First-principles data

Task: estimate the r2SCAN+rVV10 result for the reaction N-H* + SiMe3(NC4H8) → N-SiMe3* + pyrrolidine (first ligand exchange) on β-Si$_3$N$_4$(0001) bearing 6.0 NH$_2$ groups and 6.0 NH groups per nm² (1.50 nm² cell).
Answer: interatomic distance of the newly created Si-N bond in the reaction product 1.72 angstrom

Task: estimate the r2SCAN+rVV10 result for the reaction OH* + aniline → NHPh* + H2O (surface group's replacement) on amorphous SiO2 with 4.1 OH per nm² (1.45 nm² cell) (remark: one patch of a glass that a learned potential made).
Answer: interatomic distance of the newly created Si-N bond in the reaction product 1.72 angstrom and interatomic distance of the newly created H-O bond in the reaction product 0.99 angstrom